Computed values

| Compound | Symmetry | Theory | Electron effective mass [m₀] |
|---|---|---|---|
| In3GaSe2S2 | Cm | r2SCAN+rVV10 | 0.28 |